DFT results

[WC] rutile-type iridium oxide, Na_Ir center, 1 of 8 replaced (remark: doubtful: it includes the strain energy of another functional's geometry): substitutional energy = 0.01 eV
[r2SCAN+D3(BJ)] magnesium telluride in R3m, As_Te center (site 1 of 3), 1 of 21 replaced (remark: doubtful: it includes the strain energy of another functional's geometry): substitutional energy = 2.28 eV
[DFT (r2SCAN)] γ-Sr2GeSe4, I_Se center (3-fold site), 1 of 16 replaced: substitutional energy = 0.76 eV
[r2SCAN+rVV10+SOC] In4 Sb3 Se1 in I-42m, W_Sb center (site 2 of 2), 1 of 12 replaced (remark: doubtful: it includes the strain energy of another functional's geometry): substitutional energy = 4.87 eV